We ran DFT-PBEsol on SnFe2Ge [P-6m2, #187] and found that its unit-cell parameter a is 4.981 angstrom, its c is 8.697 angstrom, its ρ is 8.079 g/cm^3 and its ⟨dNN⟩ is 2.509 angstrom. We ran DFT-r2SCAN on Nb4NaO5F [P4/mmm, #123] (biaxially strained by +2% in the (001) plane) and found that its unit-cell parameter a is 4.237 angstrom, its c is 8.151 angstrom, its ρ is 5.602 g/cm^3, its ⟨dNN⟩ is 2.178 angstrom, its minimum distance from F to its nearest neighbors is 2.122 angstrom and its distance from fluorine to the furthest atom in its first coordination sphere is 2.122 angstrom. When Cu2NiCo [P3m1, #156] is calculated with DFT-PBEsol, the unit-cell parameter a is 2.480 angstrom, the c is 16.36 angstrom, the ρ is 9.325 g/cm^3, the ⟨dNN⟩ is 2.456 angstrom, the minimum distance from Cu to its nearest neighbors is 2.480 angstrom and the distance from copper to the furthest atom in its first coordination sphere is 2.545 angstrom. We ran DFT-PBEsol on In2Mg2Ba4Si3Ge [Fmm2, #42] and found that its unit-cell parameter a is 9.142 angstrom, its lattice constant b is 9.878 angstrom, its c is 15.83 angstrom, its ρ is 4.575 g/cm^3, its ⟨dNN⟩ is 2.942 angstrom and its minimum distance from Ba to its nearest neighbors is 3.581 angstrom. When NiV6K6O14 [R-3, #148] is calculated with PBE+U, the unit-cell parameter a is 8.198 angstrom and the c is 18.29 angstrom. When Sn2Pb2SeTe3 [P4/mmm, #123] is calculated with DFT-PBE, the unit-cell parameter a is 4.543 angstrom, the c is 12.79 angstrom, the ρ is 7.007 g/cm^3 and the ⟨dNN⟩ is 3.155 angstrom. As measured, Nb3S4 (P63/m) has a = 9.581, c = 3.375 Å (hexagonal). We ran DFT-PBE on Nb3S4 [P63/m, #176] and found that its unit-cell parameter a is 9.631 angstrom, its c is 3.389 angstrom, its ρ is 4.965 g/cm^3 and its ⟨dNN⟩ is 2.482 angstrom. We ran DFT-r2SCAN on SnPdAg2 [Pm, #6] and found that its unit-cell parameter a is 5.176 angstrom, its lattice constant b is 4.726 angstrom, its c is 5.817 angstrom, its ρ is 10.29 g/cm^3, its ⟨dNN⟩ is 2.829 angstrom and its β (conventional cell) is 90.91 °.